DFT results

Q: What does HSE06@PBE give for Mg3Zn3S2Se3Te in Pm?
A: The theoretical band gap is 2.01 eV.

Task: estimate the DFT-PBE result for the (010) surface of FeCo2Pt3 in C2/m (7.6 Å film).
Answer: surface energy 2.10 J/m2

Q: What does PBEsol+D3(BJ) give for Sn substituting for Al in ordered Al0.5In0.5GaO3 in R3 (1 in 4) (remark: doubtful: it includes the strain energy of another functional's geometry)?
A: The substitution energy is 5.08 eV.

Q: What does DFT (LDA) give for In2GeSiO7 in Cm?
A: The hole mass (harmonic mean over directions) is 2.019 m_e.

Task: estimate the DFT-PBE result for the (10-10) PdAuSn2 surface in P-3m1 (10.8 Å film) (remark: doubtful).
Answer: density of states within about 0.2 eV of the Fermi level 0.508 states/eV per atom

Task: estimate the DFT-PBE result for a neutral Si-on-Ge antisite (site 1 of 5) in ordered Si0.5Ge0.5 in P1 (30-atom cell, Si-rich) (remark: doubtful: it includes the strain energy of another functional's geometry).
Answer: formation energy 0.00 eV

Task: estimate the DFT-PBE result for a neutral Ta-on-Ti antisite (site 2 of 2) in Ti2TaRuAl8 in Amm2 (36-atom cell).
Answer: density of states within about 0.4 eV of the Fermi level 0.507 states/eV per atom

Q: What does DFT (r2SCAN) give for the (010) GaAlO3 surface in Cc (8.4 Å film)?
A: The mean distance to the nearest neighbour is 1.724 Å, the distance between the film's outermost nuclei is 7.020 Å and the shortest distance between two atoms is 1.675 Å.